DFT (r2SCAN) gives the Al-N pair (Al_Ga–N_i) in wurtzite gallium nitride (charge +2, C1 symmetry, local vibrational mode: the 7th highest of 8, in a phonon gap) (remark: its lab check passed, but had no case like this) a ν_harm(¹⁵N) − ν_harm(¹⁴N) for isotopic substitution of the defect N of -0.6 cm⁻¹.
DFT (r2SCAN) predicts that Mg on Si's site next to vanadium (V, which isn't a vacancy) on Si's site in 4H-SiC (P63mc) (4H polytype, charge -1, Cs symmetry, local vibrational mode: the 2nd highest of 5, mostly of atoms other than the defect's Mg, in a phonon gap) (remark: its lab check passed, but had no case like this; the structure may be metastable in r2SCAN) has a Δω_harm (²⁴Mg → ²⁶Mg at the defect Mg) of -0.6 cm⁻¹.